Calculated properties

| crystal | space group | system | functional | remark | result | observed |
|---|---|---|---|---|---|---|
| Al₄PAsSb₂ | #38 | - | r²SCAN | - | lowest Γ-point phonon frequency excluding acoustic modes (imaginary reported as negative) 57.94 1/cm; mean κ_lat (T = 300 K) 38.87 W m-1 K-1; mean phonon thermal conductivity κph at 300 K, excluding phonon-isotope scattering 39.87 W m-1 K-1 | - |
| RbScZnBr₄Cl₂ | #5 | - | SevenNet-l3i5+D3(BJ) (machine-learned potential) | - | shear modulus (VRH average) 6.39 GPa; Hill-averaged Young's modulus 17.11 GPa; highest Γ-point phonon frequency of the simulation cell 283.0 1/cm; excess enthalpy over a mechanical mixture of P312 RbScZnBr₆ and P312 RbScZnCl₆ -1.225 meV atom⁻¹; Hill-averaged Poisson ratio 0.340; longitudinal wave velocity of the polycrystalline aggregate 2.772 km s⁻¹ | - |
| CuAu-type CuGaSe₂ | - | - | MS2 | doubtful: the gap is so narrow that the bands may be crossed or inverted | calculated lowest direct bandgap 0.110 eV | CuGaSe2 (I-42d): band gap = 1.6 eV |
| Rh₆CuNiAl₄ intermetallic | #139 | - | rev-vdW-DF2 | doubtful: it includes the strain energy of another functional's geometry | formation enthalpy -0.69 eV atom⁻¹ | - |
| LiInS (lithium indium sulfide) | #63 | - | HISS | - | calculated band gap Eg 0.64 eV | - |
| ReAlSn intermetallic | #129 | - | HSEsol | - | calculated lowest direct bandgap 1.222 eV | - |
| Au₃Cu intermetallic | #139 | -2.4% (100) biaxial strain | r²SCAN | - | density of states within about 0.2 eV of the Fermi energy 0.277 states/eV per atom; average Fermi velocity 11.58 10⁵ m/s; strain energy 3.205 meV atom⁻¹; mean in-plane stress σ∥ (positive = tensile) -1.738 GPa | - |
| SnSi₅ (tin silicide) | #156 | +3% (0001) biaxial strain | HSE | - | calculated band gap Eg 0.78 eV | - |
| ZnCd₂S₂Se | #44 | - | HSE | - | calculated lowest direct bandgap 2.022 eV | - |
| L12 VIr₃ | - | - | BEEF-vdW | - | density of states within about 0.2 eV of the Fermi energy 0.578 states/eV per atom; average Fermi velocity 4.577 10⁵ m/s | - |
| Sr₂Cu intermetallic | #140 | - | SCAN | - | density of states within about 0.2 eV of the Fermi energy 0.804 states/eV per atom | - |
| TiBiTe₂ (titanium bismuth telluride) | #187 | - | rSCAN | - | formation enthalpy -0.49 eV atom⁻¹ | - |